{"compound": "bare Mo(110) surface", "system": "Mo(CO)6 adsorbed on a full inhibitor layer of hexafluoroacetylacetone (enol) (bound by Hhfac → C5HO2F6* + ½ H2; 2.6 per nm²), less one molecule per cell,, 1.54 nm² slab cell, gas phase at 10 Pa", "method": "transition-state theory on r²SCAN+rVV10", "remark": "not checked against measurements; with estimated vibrations", "log10 of the equilibrium fractional coverage by the intact molecule, ignoring reactions (250 °C)": -5.4}